Simulation summary

Crystal & System & Method & Force pulling the SiO back (at 7.82 fs) [eV/Å] & Force pulling the SiO back (at 16.11 fs) [eV/Å] & Force pulling the SiO back (at 26.53 fs) [eV/Å] & Force pulling the SiO back (at 40.03 fs) [eV/Å] & Force pulling the SiO back (at 55.03 fs) [eV/Å] & Force pulling the SiO back (at 71.53 fs) [eV/Å] \\
\hline
Si0.5Ge0.5(100)-(2×1), with one H on each dimer atom, then modified (added O: 6.5 per nm²) & recoil ejection of SiO from the surface, kick along the outward normal to the group SiO as a whole with ligands that it shared with its neighbours, which has 2 Si-Si, 1 Si-Ge and 1 O-Si bonds to the surface and whose Si lies 3.56 Å below the highest atom, 1.22 nm² cell at 0 K, one trajectory after a recoil of 11.18 eV & r²SCAN molecular dynamics & 5.32 & 5.98 & 4.29 & 1.54 & 0.43 & 0.27 \\